Calculated properties

1. Cs3RbF8 in Immm: HISS+SOC density of states within about 0.4 eV of the Fermi level 0.453 states/eV per atom, energy of mixing from CsF2 and RbF2 in the I4/mmm structure 3.551 meV/atom
2. FeCo3PtNi3 in R-3m, Mn substituting for Fe, 1 in 4: r2SCAN density of states within about 0.4 eV of the Fermi level 0.838 states/eV per atom, spin polarisation near the Fermi level -68.29 %, net spin moment of the cell 45.32 μB, largest spin moment on one atom 3.699 μB
3. 6R-TaS2 in R3m, Mo substituting for Ta (site 1 of 2), 1 in 8: LDA (remark: doubtful: the cells may differ in a second way, such as a distortion that only some of them made, so their differences needn't come from the stated change) density of states within about 0.4 eV of the Fermi level 0.553 states/eV per atom
4. Ti₃Ag₄ in I4/mmm, neutral missing titanium atom (next to 6 Ag and 8 Ti), 35-atom supercell: r2SCAN (remark: doubtful) density of states within about 0.4 eV of the Fermi level 0.641 states/eV per atom, spin polarisation near the Fermi level 9.94 %, net spin moment of the cell 7.914 μB, largest spin moment on one atom 0.867 μB
5. SrAu₂ZnSn in I4̄m2, copper on the zinc site, 1 in every 5 substituted: optB88-vdW density of states within about 0.4 eV of the Fermi level 0.448 states/eV per atom
6. Cu₇Al in Fm3̄m, zinc on the aluminum site, 1 in every 4 substituted: HSEsol density of states within about 0.4 eV of the Fermi level 0.218 states/eV per atom
7. CaMgSb in I4/mmm: TASK density of states within about 0.4 eV of the Fermi level 0.109 states/eV per atom
8. Hf₂Ta₄NbC₇ in I4mm, boron on the carbon site (site 7 of 7), B doping level: 7.14%: PBEsol density of states within about 0.4 eV of the Fermi level 0.288 states/eV per atom
9. Ta₁₁Nb in Cmmm, lead on the tantalum site (site 2 of 5), Pb doping level: 4.55%: r2SCAN density of states within about 0.4 eV of the Fermi level 1.020 states/eV per atom
10. YCu₃Al₂ in P6/mmm: PBEsol density of states within about 0.4 eV of the Fermi level 0.464 states/eV per atom
11. AlB2-type NbB2 in P6/mmm: optPBE-vdW density of states within about 0.4 eV of the Fermi level 0.349 states/eV per atom
12. Sn₅Ge₇ in Cm, silicon on the germanium site (site 2 of 7), Si doping level: 7.14%: HSEsol density of states within about 0.4 eV of the Fermi level 0.038 states/eV per atom
13. Sr₄YSe₅ in I4/m, neutral missing selenium atom (next to 4 Sr and 2 Y), 30-atom supercell: LDA density of states within about 0.4 eV of the Fermi level 0.323 states/eV per atom
14. Sc₂FeS₄ in I4₁/amd, neutral lithium at an interstitial site, 28-atom supercell: HSE06 density of states within about 0.4 eV of the Fermi level 0.003 states/eV per atom, net spin moment of the cell 15 μB, largest spin moment on one atom 3.450 μB
15. Nb3Au in Pm-3n: AM05 density of states within about 0.4 eV of the Fermi level 1.182 states/eV per atom
16. WNi₇ in P6̄m2, neutral tungsten antisite on the nickel site (site 3 of 3), 24-atom supercell: HSE06 (remark: doubtful: the average over energy may be far from the value at the Fermi level itself, and can even change the other way) density of states within about 0.4 eV of the Fermi level 0.602 states/eV per atom
17. Sc₂IrAl in P4/mmm, neutral scandium antisite on the aluminum site, 32-atom supercell: PBEsol density of states within about 0.4 eV of the Fermi level 0.654 states/eV per atom
18. Sr₂Sc₂Bi₂S in I4/mmm, neutral strontium antisite on the bismuth site, 35-atom supercell: PBEsol density of states within about 0.4 eV of the Fermi level 1.006 states/eV per atom
19. Sc₂AsTe(112̄0) in P6₃/mmc, 7.8 Å thick layer: HSE12 density of states within about 0.4 eV of the Fermi level 0.395 states/eV per atom
20. Ca₂Cu₃AlGe₄ in P4̄m2: HLE17 density of states within about 0.4 eV of the Fermi level 0.308 states/eV per atom
21. SrRh₂As₂ in P2₁/c: r2SCAN density of states within about 0.4 eV of the Fermi level 0.398 states/eV per atom
22. D022 TaAl₃ in I4/mmm, indium on the aluminum site (site 2 of 2), 1 in every 27 substituted: HSE06 density of states within about 0.4 eV of the Fermi level 0.129 states/eV per atom
23. 9R-BaRuO3 in R-3m, Ag substituting for Ru (site 2 of 2), 1 in 6: r2SCAN density of states within about 0.4 eV of the Fermi level 0.606 states/eV per atom
24. Mg₂Ir₃Zn₆ in C2/m, neutral missing iridium atom (next to 2 Mg and 10 Zn), 33-atom supercell: HSE06 density of states within about 0.4 eV of the Fermi level 0.304 states/eV per atom
25. PdNiCuIn₂ in P3m1: LDA density of states within about 0.4 eV of the Fermi level 0.481 states/eV per atom
26. La₂Ag₃InAl₄ in P4̄m2: PBEsol density of states within about 0.4 eV of the Fermi level 0.474 states/eV per atom
27. RhIn₅ in Pmma, tin on the indium site (site 1 of 4), 1 in every 20 substituted: r2SCAN density of states within about 0.4 eV of the Fermi level 0.324 states/eV per atom
28. Au8In in C2/m: GAM density of states within about 0.4 eV of the Fermi level 0.269 states/eV per atom
29. Mo₃SnS₆Se₂ in P3m1, phosphorus on the sulfur site (site 2 of 6), 1 in every 18 substituted: LDA density of states within about 0.4 eV of the Fermi level 0.141 states/eV per atom
30. Cr3Fe2Ir4 in Immm: r2SCAN (remark: not the ground state; doubtful) density of states within about 0.4 eV of the Fermi level 0.710 states/eV per atom, spin polarisation near the Fermi level 24.44 %, shear modulus (Hill average) 130.9 GPa, Young's modulus (Hill average) 328.6 GPa, largest spin moment on one atom 3.045 μB, Poisson's ratio (Hill average) 0.255
31. TiCo2Se3 in P21/m: r2SCAN density of states within about 0.4 eV of the Fermi level 0.394 states/eV per atom, spin polarisation near the Fermi level -66.90 %, largest spin moment on one atom 1.860 μB
32. PtZn₂Al in P6₃/mmc, silicon on the aluminum site, 1 in every 8 substituted: r²SCAN+SOC density of states within about 0.4 eV of the Fermi level 0.193 states/eV per atom